Lu$_3$Pd$_6$Ag$_2$Au in C2/m
functional: HSE12s
density of states within about 0.4 eV of the Fermi level: 0.277 states/eV per atom
energy of mixing from LuPd2Ag and LuPd2Au in the P4/mmm structure: 0.378 meV/atom

Ta$_2$NbWO$_6$ in R3
functional: DFT (r2SCAN)
density of states within about 0.4 eV of the Fermi level: 0.570 states/eV per atom
highest zone-centre vibration of the computed cell: 598.3 cm⁻¹

VS in P-6m2
functional: hybrid DFT (HSE06)
density of states within about 0.4 eV of the Fermi level: 0.539 states/eV per atom

Pd$_2$AgAu in P2/m
functional: BLYP
density of states within about 0.4 eV of the Fermi level: 0.638 states/eV per atom